First-principles data

With PBEsol, we obtain for Mg2ZnO3 [P-3m1] (under biaxial strain of -1.2% in the (0001) plane) a volume of 9.3 Å³ per atom.

With MACE-MPA-0 (machine-learned potential), we obtain for YScAl2O6 [I-42m] a volume of 9.9 Å³ per atom.

Calculations on SnSi4C [Cm] (under biaxial strain of -0.75% in the (010) plane) with MACE-MPA-0 (machine-learned potential) yield a volume of 19.6 Å³ per atom.

Calculations on Cr2PCl [P4mm] with LDA (remark: doubtful: the cell isn't fully relaxed) yield a volume of 15.8 Å³ per atom.